DFT results

harmonic transition-state theory on rev-vdW-DF2 gives the elementary step HCOOH* → COOH* + H* on CH2CHCHCH2-covered Ru(0001) with 2.0 preadsorbed CH2CHCHCH2 per nm² (in-plane cell area 1.02 nm²) (remark: this method missed its lab check on clean surfaces' barriers; any barrier to entering the layer is left out) a log10(reaction probability per collision from the gas) at 300 °C, site blocking by the layer ignored of 0.0.